Crystal  Case  Theory  Remark  Binding energy Eb of the oxygen 1s level with respect to the vacuum level of the surface without adsorbates (calibrated to one measured line) [eV]  ΔEB(O 1s) relative to the substrate line [eV]
α-cristobalite SiO2(101) with 4.9 single silanols per nm²  O atom (in C3H10HfNO2; bonded to H and Hf; accepting an H bond from O; one of 2 alike) of the adsorbed product of the step O-Hf(NEtMe)2(OH)* + H2O → O-Hf(NEtMe)(OH)2* + HNEtMe (earlier: Hf(NEtMe)4 binds at O-H and loses NEtMe as HNEtMe, then H2O replaces the grafted group's NEtMe with OH, releasing HNEtMe), coverage 0.61 per nm²  HSE06 ΔSCF on r2SCAN+rVV10 geometries  its lab check passed, but had no case like this; the product may have lower forms  537.63  -0.32